crystal  symmetry  theory  remark  top zone-centre optical mode [cm-1]
monoclinic TiMn₂S₄  C2/m  DFT-r2SCAN  without LO-TO splitting  356